Computed values

DFT (r2SCAN) predicts that rhombohedral MgS in R3m, #160 has an ε_s of 6.3. Measurements on MgS (rock salt, Fm-3m) find a static permittivity of 11.

DFT (r2SCAN) gives cubic Zn₃Sb₄O₆F₆ in I4̄3m, #217 (remark: signs depend on the cell's orientation) a second-order non-linear optical coefficient d14 of -1.25 pm/V.

DFT (r2SCAN) gives breithauptite (NiSb) in P63/mmc an electron-phonon resistivity at 300 K of 8.3 μΩ-cm.

DFT (r2SCAN) predicts that Y2GeO4(CO3) in P-1 has a vibrational free energy F_vib at T = 50 K of 86 meV/atom, a vibrational free energy F_vib at T = 100 K of 84 meV/atom, a vibrational free energy F_vib at T = 200 K of 76 meV/atom, a vibrational free energy F_vib at T = 298 K of 62 meV/atom, a vibrational free energy F_vib at T = 600 K of -17 meV/atom and a vibrational free energy F_vib at T = 1000 K of -172 meV/atom.

r²SCAN+U gives rhombohedral CrVF₆ in R3̄, #148 (temperature: 300 K) a cubic anharmonic force as a percentage of the harmonic force at classical thermal displacements of 18, a 4ph percentage of the scattering rate of heat-carrying modes of 7 and an off-diagonal contribution to lattice thermal conductivity in percent of 4.

r²SCAN + spin-orbit coupling predicts that electrons in tetragonal AgAl₃As₂Te₂ in P4̄m2, #115 (remark: The undoped crystal's own electrons and holes change the coefficient by 10 μV/K or more up to 10¹⁸ per cm³ at 900 K, and the second set's often at heavier doping and lower temperature too. Those values hang on the gap, and on giving electrons and holes the same relaxation time. r2SCAN usually makes a gap too narrow. HSE06 gives these bands a gap of 1.46 eV) has a S at carrier concentration 1e+18 cm⁻³ and T = 600 K of -511 uV/K, a S at carrier concentration 1e+19 cm⁻³ and T = 600 K of -314 uV/K, a S at carrier concentration 1e+20 cm⁻³ and T = 600 K of -135 uV/K and a S at carrier concentration 1e+21 cm⁻³ and T = 600 K of -81 uV/K.

r²SCAN + spin-orbit coupling gives holes in orthorhombic LiSrSb in Pnma, #62 (remark: The undoped crystal's own electrons and holes change the coefficient by 10 μV/K or more up to 10¹⁸ per cm³ at 900 K, and the second set's often at heavier doping and lower temperature too. Those values hang on the gap, and on giving electrons and holes the same relaxation time. r2SCAN usually makes a gap too narrow. HSE06 gives these bands a gap of 1.01 eV) a maximum PF/τ at 300 K of 3.2 ×10¹⁰ W/(m K² s), a maximum PF/τ at 600 K of 10 ×10¹⁰ W/(m K² s) and a maximum PF/τ at 900 K of 19 ×10¹⁰ W/(m K² s).

DFT (r2SCAN) gives orthorhombic MgNb₂S₄ in Pnnm, #58 a valence-band Fröhlich constant of 0.212, a binding energy of the hole polaron of 7.9 meV, an effective mass of the hole polaron of 0.55 mₑ and an average LO phonon energy of 37 meV.

r²SCAN + spin-orbit coupling gives electrons in trigonal ZrCu₂P₂ in P3̄m1, #164 (remark: The undoped crystal's own electrons and holes change the coefficient by 10 μV/K or more up to 10²¹ per cm³ at 300 K, up to 10²¹ at 600 K and up to 10²¹ at 900 K, and the second set's often at heavier doping and lower temperature too. Those values hang on the overlap, and on giving electrons and holes the same relaxation time. r2SCAN can close a real gap. HSE06 gives these bands no gap) a S at carrier concentration 1e+18 cm⁻³ and T = 600 K of -3 uV/K, a S at carrier concentration 1e+19 cm⁻³ and T = 600 K of -3 uV/K, a S at carrier concentration 1e+20 cm⁻³ and T = 600 K of -4 uV/K and a S at carrier concentration 1e+21 cm⁻³ and T = 600 K of -8 uV/K.

DFT (r2SCAN) gives the Sn 3d core level of fluorite-type PtSn2 in Fm-3m (reference: white tin, in space group 141) an electron binding energy with the Fermi level taken as zero of 485.29 eV, a core-electron binding energy shift (ΔCEBE) of 0.39 eV, an initial-state BE shift of 0.33 eV and a final-state contribution to the CLS of 0.06 eV.

DFT (r2SCAN) gives okayamalite (Ca₂SiB₂O₇) a constant-volume specific heat capacity at 298 K of 0.761 kJ/(kg K).

r²SCAN+U gives NaMnAsO4 in Pnma (remark: without LO-TO splitting) a highest Γ-point phonon frequency of 874 cm⁻¹.

r²SCAN + spin-orbit coupling predicts that holes in tetragonal AgIn₅Te₈ in P4̄2m, #111 (remark: The undoped crystal's own electrons and holes change the coefficient by 10 μV/K or more up to 10¹⁸ per cm³ at 600 K and up to 10¹⁹ at 900 K, and the second set's often at heavier doping and lower temperature too. Those values, of which some even have their sign reversed, hang on the gap, and on giving electrons and holes the same relaxation time. r2SCAN usually makes a gap too narrow. HSE06 gives these bands a gap of 0.90 eV) has a S at carrier concentration 1e+18 cm⁻³ and T = 300 K of 393 uV/K, a S at carrier concentration 1e+19 cm⁻³ and T = 300 K of 230 uV/K, a S at carrier concentration 1e+20 cm⁻³ and T = 300 K of 162 uV/K and a S at carrier concentration 1e+21 cm⁻³ and T = 300 K of 79 uV/K.

DFT (r2SCAN) predicts that tetragonal Li₂BaBe₄O₆ in P4/ncc, #130 (temperature: 600 K) has a frequency at 50% cumulative lattice thermal conductivity for 100 nm grains of 86 cm⁻¹ and a frequency at 90% cumulative lattice thermal conductivity for 100 nm grains of 494 cm⁻¹.

r²SCAN + spin-orbit coupling gives electrons in monoclinic SrAl₂O₄ in P2₁, #4 a S at carrier concentration 1e+18 cm⁻³ and T = 600 K of -477 uV/K, a S at carrier concentration 1e+19 cm⁻³ and T = 600 K of -282 uV/K and a S at carrier concentration 1e+20 cm⁻³ and T = 600 K of -112 uV/K.

r²SCAN + spin-orbit coupling predicts that orthorhombic Ca₂GeS₃ in Immm, #71 has a σ_a/τ (undoped, 900 K) of 5.7e-05 ×10¹⁸ per Ω m s, a conductivity-to-relaxation-time ratio (undoped, b direction, 900 K) of 0.0018 ×10¹⁸ per Ω m s and a c-axis electrical conductivity per relaxation time σ/τ of the undoped material at 900 K of 1.5e-05 ×10¹⁸ per Ω m s.

r²SCAN+U gives triclinic AgNi(SO₄)₂ in P1̄, #2 a vibrational free energy F_vib at T = 50 K of 88 meV/atom, a vibrational free energy F_vib at T = 100 K of 86 meV/atom, a vibrational free energy F_vib at T = 200 K of 76 meV/atom, a vibrational free energy F_vib at T = 298 K of 59 meV/atom, a vibrational free energy F_vib at T = 600 K of -23 meV/atom and a vibrational free energy F_vib at T = 1000 K of -184 meV/atom.

r²SCAN + spin-orbit coupling predicts that HgCd2Te3 in Cc (remark: The undoped crystal's own electrons and holes change the coefficient by 10 μV/K or more up to 10¹⁸ per cm³ at 600 K and up to 10¹⁹ at 900 K, and the second set's often at heavier doping and lower temperature too. Those values, of which some even have their sign reversed, hang on the gap, and on giving electrons and holes the same relaxation time. r2SCAN usually makes a gap too narrow. HSE06 gives these bands a gap of 0.72 eV) has a S_undoped(300 K) with DOS scattering of -607 uV/K, a S_undoped(600 K) with DOS scattering of -290 uV/K and a S_undoped(900 K) with DOS scattering of -190 uV/K.

DFT (r2SCAN) predicts that orthorhombic GeO in Pca2₁, #29 has a refractive index n_a (E ∥ a) of 2.265, an index of refraction for b-polarized light of 2.254 and a refractive index for light polarized along the c axis of 2.274. When GeO (amorphous) is measured, the refractive index is 1.78.

DFT (r2SCAN) gives Tm₂CdS₄ thiospinel a vibrational free energy F_vib at T = 50 K of 33 meV/atom, a vibrational free energy F_vib at T = 100 K of 29 meV/atom, a vibrational free energy F_vib at T = 200 K of 10 meV/atom, a vibrational free energy F_vib at T = 298 K of -20 meV/atom, a vibrational free energy F_vib at T = 600 K of -153 meV/atom and a vibrational free energy F_vib at T = 1000 K of -389 meV/atom.

DFT (r2SCAN) gives rhombohedral Sr₆ScGa(BO₃)₆ in R3̄, #148 (temperature: 300 K) a frequency below which phonons contribute 50% of κ_L of 59 cm⁻¹ and a frequency below which phonons contribute 90% of κ_L of 156 cm⁻¹.

DFT (r2SCAN) gives orthorhombic Sr2Si in Pnma (at 600 K) a heat-carrier mean free path (median) of 7.4 nm, a median group speed of heat-conducting phonon modes of 1.9 km/s and a median relaxation time of heat-carrying phonons of 3.7 ps.

HSE06 + spin-orbit coupling gives holes in rhombohedral HgGa₄P₄Se in R3m, #160 a S at carrier concentration 1e+18 cm⁻³ and T = 600 K of 524 uV/K, a S at carrier concentration 1e+19 cm⁻³ and T = 600 K of 328 uV/K, a S at carrier concentration 1e+20 cm⁻³ and T = 600 K of 152 uV/K and a S at carrier concentration 1e+21 cm⁻³ and T = 600 K of 62 uV/K.

hybrid DFT (HSE06) predicts that trigonal Zr₂N₂S in P3̄m1, #164 has an electronic dielectric constant of 7.96, a refractive index n of 2.82, a birefringence magnitude of 0.015, a normal-incidence reflectivity from ε_∞ of 0.227 and an electronic contribution to the polarizability of 12.2 Å³ per formula unit.